Computed values

Y3Mg7Pt4 (C2/m) / r2SCAN / electrons per atom (filled shells, Y 4d): 2.2 / band centre from the Fermi level (filled shells, Y 4d): -2.39 eV / electrons per atom (filled shells, Pt 5d): 9.3 / band centre from the Fermi level (filled shells, Pt 5d): -3.50 eV
intermetallic SrAl2Sn2 (P-3m1) / r2SCAN / interband ε2 (3 eV): 23 / interband ε2 (5 eV): 6.1